Calculated properties

Calculations on a vacuum-separated Hf0.5Zr0.5O2 (001) slab containing 6 cation layers and constructed from the monoclinic structure (space group P21/c) (Hf and Zr in alternate planes, 2×1 cell, bare, doped with 1 La for Hf and 1 F for O per 53 Å² cell, dopants in the outermost cation layer at the face with the lower vacuum level before doping) with PBEsol on r2SCAN+rVV10 geometries (remark: the same calculation in r2SCAN+rVV10 missed its lab check) yield a segregation energy E_seg relative to the centre of the film (negative if favourable) of -2.171 eV per La.